Crystal, Symmetry, Case, Theory, Remark, Surface energy [J/m²]
ZrPd5Zn4, P4/mmm, "(101) surface, 11.8 Å film", SevenNet-0 (machine-learned potential), -, 1.36
ordered Mg0.4Cd0.6S0.2Se0.8, "R3m, No. 160", "(11-20) facet, 8.4 Å film", PET-MAD-S 1.6 (machine-learned potential), -, 0.43
Cu2SnTe3, Imm2, "(100) surface, 4.3 Å film", GGA-PBEsol, -, 0.35
Sc6RuCo, "I4/mmm, No. 139", "(100) facet, 8.9 Å film", r²SCAN, doubtful, 1.44
InSnSb, "P63mc, No. 186", "(11-20) facet, 8.5 Å film", GGA-PBEsol, -, 0.47
La2Ni2In, "P4/mbm, No. 127", "(100) facet, 3.8 Å film", MACE-MPA-0 (machine-learned potential), -, 0.85
ordered GeS0.4Se0.4Te0.2, "Cm, No. 8", "(010) facet, 3.9 Å film", MACE-MPA-0 (machine-learned potential), -, 0.17
MgLaPd4In2, "R-3m, No. 166", "(11-20) facet, 11.3 Å film", LDA, doubtful: it includes the strain energy of another functional's geometry, 1.27
SrAu2Ge2, "P4/nmm, No. 129", "(110) facet, 8.9 Å film", OFR2, doubtful: it includes the strain energy of another functional's geometry, 0.85
HfS, I41md, "(100) surface, 11.8 Å film", GGA-PBEsol, -, 1.88
In3Se2S2, "C2/m, No. 12", "(110) facet, 3.7 Å film", r²SCAN+rVV10, -, 0.53
Au8Ga3Sn2, "C2/m, No. 12", "(100) facet, 20.0 Å film", BEEF-vdW, doubtful: it includes the strain energy of another functional's geometry, 0.60
Sc2IrCoGa4, "Amm2, No. 38", "(010) facet, 10.2 Å film", HISS, doubtful: it includes the strain energy of another functional's geometry, 1.84
AgCu4, "P4/nmm, No. 129", "(100) facet, 10.8 Å film", HSE, doubtful: it includes the strain energy of another functional's geometry, 1.26
CaPd2GeSi, I4mm, "(100) surface, 4.2 Å film", r²SCAN, -, 1.14
ordered MgS0.5Se0.5, "I-42d, No. 122", "(110) facet, 10.2 Å film", HSE, -, 0.55
ordered W0.5Mo0.5GeSi, "P4/mmm, No. 123", "(110) facet, 9.2 Å film", HSE12s+SOC, doubtful: it includes the strain energy of another functional's geometry, 2.31
ZnCN2, "I-42d, No. 122", "(110) facet, 15.5 Å film", r²SCAN+D3(BJ), -, 0.53
Ru4FeAl5, "P4/mmm, No. 123", "(110) facet, 8.4 Å film", MACE-MPA-0 (machine-learned potential), -, 2.09
Mn2Fe4Co, "R3m, No. 160", "(11-20) facet, 6.1 Å film", PET-OMat-S (machine-learned potential), -, 2.56
CrRh5, "Cmmm, No. 65", "(010) facet, 16.8 Å film", SevenNet-l3i5 (machine-learned potential), -, 2.07
Nb2Te3, "C2/m, No. 12", "(100) facet, 18.6 Å film", LDA, doubtful: it includes the strain energy of another functional's geometry, 0.24
IrB2, "Pmmn, No. 59", "(100) facet, 7.8 Å film", HSE, doubtful: it includes the strain energy of another functional's geometry, 1.98
Sc2V2O7, "C2/m, No. 12", "(010) facet, 8.9 Å film", r²SCAN+D3(BJ), -, 1.58